Calculated properties

Rb4Li3CuSe2S2 (P-4m2, #115) by hybrid DFT (HSE06) -> computed band gap Eg 2.82 eV
EuCo5P3 (Cmcm, #63) by DFT (r2SCAN) -> average volume per atom 12.8 Å³/atom
Ba4Nd4Cd4HF (I-4, #82) by r2SCAN+rVV10 -> theoretical density 5.89 g/cm^3, DOS at the Fermi level 0.692 per eV per atom
NaZr4N6 (Cmcm) by DFT (r2SCAN) -> theoretical density 5.36 g/cm^3, decomposition energy ΔEd (compound minus competing phases) 194 meV per atom, atomization energy per atom 6.22 eV/atom
Ba5P3 (Cmcm, #63) by r2SCAN+rVV10 -> modulus of elasticity in shear 8 GPa, E 20 GPa
Ni7Al2O10 (Pmma) by r2SCAN+U (on a learned potential's structures, which DFT didn't relax again where its forces were small, with any size correction from that potential's own relaxations) -> copper interstitial migration energy along the most favorable pathway 3.11 eV
TaNiB2 (Pnma, #62) by DFT (r2SCAN) -> computed band gap Eg 0.00 eV
YHO (Pnma, #62), (201)-oriented surface by DFT (r2SCAN) -> specific surface energy 0.82 J m-2
TlYSe2 (R-3m, #166), (0001)-oriented surface by HSE06, as a correction to r2SCAN+rVV10 -> HSE06 ionization potential 3.75 eV, depth of the HSE06 conduction band edge below the vacuum level at the most stable surface 2.14 eV
Ta2TcB2 (Pnnm, #58), (221)-oriented surface by RPBE -> RPBE molecular adsorption energy of N2 -1.18 eV
Ga4O5 (C2/m, #12) by DFT (r2SCAN) -> average volume per atom 11.9 Å³/atom
Sr3SnTe4 (R-3m, #166) by hybrid DFT (HSE06) -> computed band gap Eg 1.96 eV